Simulation summary

silicon substituting for hafnium near the interface of amorphous HfO2 on amorphous In3GaZn2O8, 0.2 Å into the amorphous In3GaZn2O8 from interface 1, at a site bonded to 6 O
functional: DFT (r2SCAN)
remark: one site in one model; a metastable level in HSE06; the glass itself may hold the carrier; involves a charge at which the stack's own anions bond to each other; not converged with the cell's size; the same calculation in HSE06 missed its lab check
trap energy E_T − E_V for the +2/+1 transition, with respect to the a-In3GaZn2O8 valence band: 0.46 eV

vacancy-compensated Tm-doped ZrO2 in the antipolar Pbca structure, 6.25% Tm on cation sites, 1.56% V_O on O sites, stress-free, one quasi-random Zr30Tm2O63 cell
functional: DFT (LDA)
remark: not checked against measurements
smallest of the three pseudocubic lattice parameters: 5.000 Å
second-longest pseudocubic lattice parameter: 5.056 Å
max(a_pc, b_pc, c_pc): 5.218 Å